Within rev-vdW-DF2, the (110) surface of C49 TiSi₂ (17.0-Å-thick slab) (remark: doubtful: it includes the strain energy of another functional's geometry) is found to have a surface energy of 2.1 J/m².
Within GGA-PBEsol, the (101) surface of Fe₂Ir₃Zn (P4/mmm, No. 123) (7.8-Å-thick slab) is found to have a surface energy of 2.7 J/m².
The (001) surface of NaCl-type AgF (9.8-Å-thick slab) was studied in r2SCAN meta-GGA (remark: doubtful: it includes the strain energy of another functional's geometry), where its surface energy equals 0.4 J/m².
The (110) surface of BaSiF₆ (Fm3̄m, No. 225) (9.0-Å-thick slab) was studied in PET-MAD-S 1.6 (machine-learned potential), where its surface energy equals 0.5 J/m².
The (100) surface of WTi₃Mo₂C₆ (C2/m, No. 12) (13.7-Å-thick slab) was studied in r2SCAN meta-GGA, where its surface energy equals 3.1 J/m².
Within WC, the (100) surface of LiVF₄ (Cmmm, No. 65) (9.6-Å-thick slab) is found to have a surface energy of 1.8 J/m².
The (112̄0) surface of Ir₃Co (R3̄m, No. 166) (6.7-Å-thick slab) was studied in MACE-MPA-0 (machine-learned potential), where its surface energy equals 2.7 J/m².
Within SevenNet-l3i5 (machine-learned potential), the (001) surface of NaFeF3 (Pnma) (8.1 Å film) is found to have a surface energy of 0.4 J/m².
The (001) surface of IrCo₈ (I4/mmm, No. 139) (5.3-Å-thick slab) was studied in GGA-PBEsol, where its surface energy equals 3.0 J/m².
The (11-20) surface of CaHg2 (P6/mmm) (7.3 Å film) was studied in HSE06 hybrid DFT (remark: doubtful: it includes the strain energy of another functional's geometry), where its surface energy equals 0.7 J/m².
The (112̄0) surface of ordered CdS₀.₈Se₀.₂ (R3̄m, No. 166) (7.7-Å-thick slab) was studied in vdW-DF (remark: doubtful: it includes the strain energy of another functional's geometry), where its surface energy equals 0.6 J/m².
The (110) surface of TiPdZn₂ (F4̄3m, No. 216) (8.6-Å-thick slab) was studied in r2SCAN meta-GGA, where its surface energy equals 1.6 J/m².
The (0001) surface of Ta₃Te₄ (P6₃/m, No. 176) (8.9-Å-thick slab) was studied in MACE-MPA-0 (machine-learned potential), where its surface energy equals 0.5 J/m².
Within PET-MAD-S 1.6 (machine-learned potential), the (100) surface of RbCuFCl₂ (I4/mcm, No. 140) (14.6-Å-thick slab) is found to have a surface energy of 0.2 J/m².
The (101) surface of AgCu₂Al₂ (P4/mbm, No. 127) (10.3-Å-thick slab) was studied in GGA-PBEsol, where its surface energy equals 1.3 J/m².
Within HSE06 hybrid DFT, the (001) surface of Ti₃Cu₂Al₄ (C2/m, No. 12) (13.5-Å-thick slab) (remark: doubtful: it includes the strain energy of another functional's geometry) is found to have a surface energy of 1.8 J/m².
The (010) surface of CsAsH (C2/m) (14.1 Å film) was studied in r2SCAN meta-GGA, where its surface energy equals 0.4 J/m².
Within PET-OMAD-S (machine-learned potential), the (100) surface of ordered In₀.₄Ga₀.₆As₀.₂Sb₀.₈ (Imm2, No. 44) (4.4-Å-thick slab) is found to have a surface energy of 0.4 J/m².
Within mBEEF, the (111) surface of WAl (Fd-3m) (10.8 Å film) is found to have a surface energy of 2.3 J/m².
Within r2SCAN+SOC, the (110) surface of Rh₄Pt (I4/m, No. 87) (8.5-Å-thick slab) (remark: doubtful: it includes the strain energy of another functional's geometry) is found to have a surface energy of 2.7 J/m².
The (112̄0) surface of Ca₂AgAuAs₂ (P6̄m2, No. 187) (8.8-Å-thick slab) was studied in rev-vdW-DF2 (remark: doubtful: it includes the strain energy of another functional's geometry), where its surface energy equals 0.9 J/m².
The (11-20) surface of PtNi3Cu2Al4 (P3m1) (4.0 Å film) was studied in DFT-LDA (remark: doubtful: it includes the strain energy of another functional's geometry), where its surface energy equals 2.0 J/m².
The (100) surface of Ca₂Pd₂Cu (Fdd2, No. 43) (9.6-Å-thick slab) was studied in r2SCAN meta-GGA, where its surface energy equals 1.1 J/m².
Within vdW-DF2, the (001) surface of AuSn₂ (C2/c, No. 15) (10.7-Å-thick slab) (remark: doubtful: it includes the strain energy of another functional's geometry) is found to have a surface energy of 0.2 J/m².